PBEsol ΔSCF on r2SCAN+rVV10 geometries gives an O atom (in C9H17N2O3Zr; bonded to O and C; one of 2 alike) of the adsorbed product of the step O-Zr(C5H5)(NMe2)2* + O3 → O-Zr(NMe2)2(C5H5O3)* (earlier: ZrCp(NMe2)3 binds at O-H and loses NMe2 as HNMe2) on hydroxylated monoclinic ZrO2(-111), with 4.5 bridging OH per nm² (coverage 0.75 per nm²) (remark: its lab check passed, but had no case like this; the product may have lower forms; less sure, as electrons probably drifted into a level that the hole pulls down) a BE(O 1s) relative to E_vac of the surface prior to adsorption (single-line experimental calibration) of 538.13 eV and an O 1s binding energy shift relative to the substrate peak of 3.30 eV.